Calculated properties

crystal & system & theory & remark & result \\
\hline
bare tungsten(110) & HfCl4 adsorbed on a full inhibitor layer of (dimethylamino)dimethyl(3,3,3-trifluoropropyl)silane (bound by SiMe2(C2H4CF3)(NMe2) → SiC6H13NF3* + CH3*; 1.3 per nm²), 1.48 nm² supercell, gas pressure 10 Pa & transition-state theory on r²SCAN+rVV10 & not checked against measurements; the inhibitors move aside, over an unknown barrier; with estimated vibrations & log10(θ) at adsorption-desorption equilibrium for the intact molecule, 250 °C, reactions ignored 0.0 \\
hydroxylated monoclinic HfO2(-111), with 2.3 terminal OH and 2.3 bridging OH per nm² & reaction O-H* + MoF6 → O-MoF5* + HF (with that O pulled off the surface), 1.31 nm² cell & HSE06-D3(BJ)//r²SCAN+rVV10 & not checked against measurements; the gaseous product is hardly bound there & ΔEr for forming the adsorbed products from the non-interacting reactants -2.25 eV \\
bare ruthenium(0001) & reaction C5H7N2* + H2 → IMe + H* at a full inhibitor layer of 1,3-dimethylimidazol-2-ylidene (bound by IMe → C5H7N2* + ½ H2; 3.8 per nm²), 1.57 nm² supercell & rev-vdW-DF2//r²SCAN+rVV10 & r2SCAN+rVV10 missed its lab check on layers' densities and losses & ΔEr for forming the adsorbed products from the non-interacting reactants -0.20 eV; reaction energy to the fully separated products, referenced to the separated reactants 1.31 eV; E(separated products) − E(separated reactants), with the surface annealed 1.17 eV; ΔE_des (gaseous product) 1.50 eV \\
amorphous Al2O3 with 7.2 OH per nm² & reaction O-H* + MoO2Cl2 → O-MoO2Cl* + HCl at a full inhibitor layer of pinacolborane (bound by HBpin + H* → BC6H12O2* + H2; 2.7 per nm²), less one molecule per cell,, 1.11 nm² cell, gas at 10 Pa & transition-state theory on HSE06-D3(BJ)//r²SCAN+rVV10 & not checked against measurements; one patch of a glass that a learned potential made; other bonds change too; the slab has a lower form; with estimated vibrations & log10 of the reverse rate constant in s⁻¹ at 400 °C 5.1; Ea for desorption of the gaseous product (Arrhenius, 400 °C) 0.72 eV; log10 of the desorption rate constant of the gaseous product in s⁻¹ at 400 °C 10.7 \\
bare Cu(111) & reaction CoCp(CO)2 → Co(C5H5)(CO)* + CO* (CoCp(CO)2 = dicarbonyl(cyclopentadienyl)cobalt) at a full inhibitor layer of aniline (bound by aniline → C6H6N* + ½ H2; 5.4 per nm²), 1.48 nm² cell, gas at 10 Pa & transition-state theory on rev-vdW-DF2//r²SCAN+rVV10 & not checked against measurements; a surface atom is drawn up, over an unknown barrier; from a constrained structure, not a true saddle; the final products' energy is unknown; with estimated vibrations & log10(r_net / s⁻¹) per site at 150 °C, competing reactions neglected -35.1; log10(r_net / s⁻¹) per site at 250 °C, competing reactions neglected -28.6; log10(r_net / s⁻¹) per site at 350 °C, competing reactions neglected -24.1 \\
NH/TiN(111) (1 ML, adsorbed at the next-layer N sites) & reaction N-H* + MoOCl4 → N-MoCl4(OH)*, 0.93 nm² supercell & r²SCAN+rVV10 & - & interatomic distance across the newly formed H–O bond in the relaxed product 0.97 Å; interatomic distance across the newly formed Mo–N bond in the relaxed product 2.58 Å \\
a-SiO2 with an OH site density of 4.1 sites/nm² & reaction O-H* + Mo(MeCp)(CO)2(NO) → O-Mo(CO)2(NO)* + MeCpH (Mo(MeCp)(CO)2(NO) = dicarbonyl(methylcyclopentadienyl)(nitrosyl)molybdenum) at a full inhibitor layer of (dimethylamino)trimethylsilane (bound by SiMe3(NMe2) + H* → SiC3H9* + C2H7N; 2.8 per nm²), less one molecule per cell,, 1.45 nm² supercell & HSE06-D3(BJ)//r²SCAN+rVV10 & not checked against measurements; one patch of a glass that a learned potential made; the slab has a lower form & reaction energy to the fully separated products, referenced to the separated reactants 0.87 eV \\
H-passivated Si(110) with a single H bonded to every outermost Si atom & reaction Si-H* + Hf(MeCp)2Me(OMe) → Si-Hf(MeCp)2Me* + MeOH (Hf(MeCp)2Me(OMe) = methoxo(methyl)bis(methylcyclopentadienyl)hafnium), 1.25 nm² supercell, gas pressure 10 Pa & transition-state theory on rev-vdW-DF2//r²SCAN+rVV10 & this method missed its lab check on sticking probabilities; a lower path may exist; the saddle may be that of another motion; with estimated vibrations & log10(r_net / s⁻¹) per site at 150 °C, competing reactions neglected -23.5; log10(r_net / s⁻¹) per site at 250 °C, competing reactions neglected -19.5; log10(r_net / s⁻¹) per site at 350 °C, competing reactions neglected -16.8; log10(r_net / s⁻¹) per site at 450 °C, competing reactions neglected -14.7 \\